DFT results

r²SCAN+rVV10 run on BaScAu2Sb2 (space group P-3m1, no. 164) finished: mean interband ε2 from 800 to 2500 nm = 15
r2SCAN meta-GGA run on Hf4IrCu (space group Cmmm) finished: unscreened plasma energy of free electrons = 3.33 eV, least unscreened plasma energy over polarisations = 3.23 eV, lowest plasmon = 16.20 eV, sunlight absorbed by an opaque piece = 40 %, daylight through a 10 nm film = 20 %, width of hyperbolic range = 0.00 eV
r2SCAN meta-GGA run on ordered TaW1.5Mo0.5 (space group Cmmm, no. 65) finished: volume = 16.4 Å³ per atom
r²SCAN+rVV10 run on Ca6Te5 (space group C2/m, no. 12) finished: elastic constant (C46) = 6.3 GPa